r2SCAN shifted to the HSE06 gap run on Y2Ti2O7 (space group P21) finished: photon energy hν at the 1 per micron onset of direct absorption = 4.81 eV, calculated excess of the optical onset over the energy gap = 0.08 eV, photon energy hν at the 10 per micron onset of direct absorption = 5.13 eV, absorption coefficient at 589 nm from direct transitions = 0.00 per μm, ideal PCE at 0.5 μm absorber thickness (direct transitions only) = 0.0 %
r2SCAN+rVV10 run on C11H15N3O3 (space group No. 2) finished: N 2p electron count per atom (filled states) = 3.3, occupied N 2p band center relative to the valence band maximum = -4.46 eV
r2SCAN meta-GGA run on Fe2CoNi3 (space group No. 65) finished: Fe 3d electron count per atom (filled states) = 6.6, normalized first moment of the occupied Fe 3d projected density of states about EF = -3.36 eV, Co 3d electron count per atom (filled states) = 7.8, normalized first moment of the occupied Co 3d projected density of states about EF = -2.78 eV, Ni 3d electron count per atom (filled states) = 8.8, normalized first moment of the occupied Ni 3d projected density of states about EF = -2.46 eV
r2SCAN meta-GGA run on BiAlGeO5 (space group No. 15) finished: E_hull = 38 meV atom⁻¹, crystal binding energy relative to isolated atoms = 5.12 eV per atom, mass density = 6.85 g/cm3, formation energy E_f calculated with spin–orbit coupling (SOC) = -2.058 eV per atom